Simulation summary

| formula | symmetry | case | functional | 248 nm extinction ratio as a wire-grid polarizer [dB] | 248 nm transmittance as a wire-grid polarizer [%] |
|---|---|---|---|---|---|
| brownmillerite GaMnCa2O5 | Pnma | - | Meep, on r2SCAN | 12.4 | 61 |
| Be3Fe2B | R-3m | - | Meep, on r2SCAN | 29.6 | 44 |
| cubic SnBaO3 | Pm-3m | gap: G0W0, wavelength: 248, period: 100, width: 30, height: 150 | Meep, on r2SCAN with the gap of G0W0@r2SCAN | 3.3 | 86 |
| Cs2MnTe2 | Ibam | - | Meep, on r2SCAN with the gap of HSE06 | 22.2 | 50 |